Simulation summary

Compound & Symmetry & System & Functional & Result \\
\hline
ScRh$_4$Ga$_3$ & R$\bar{3}$m, No. 166 & Pd-on-Rh substitution (8-fold site), 1 in 16 & r2SCAN & N(E) within ~0.4 eV of E$_F$ 0.358 states/eV per atom \\
NbCo2Cu & Fm-3m & neutral Co vacancy, 32-atom cell & r2SCAN & N(E) within ~0.4 eV of E$_F$ 0.576 states/eV per atom \\
Sc$_2$TiInO & P4/mmm, No. 123 & W-on-Ti substitution, 1 in 6 & r2SCAN & N(E) within ~0.4 eV of E$_F$ 0.628 states/eV per atom; spin polarization P close to the Fermi level 11.01 %; total magnetization of the cell 6.731 μ_B; maximum atom-resolved spin moment 0.783 μ_B \\
Ca2Zn4InGa3 & P-4m2 & Mg substituting for In, 1 in 4 & vdW-DF2 & N(E) within ~0.4 eV of E$_F$ 0.374 states/eV per atom \\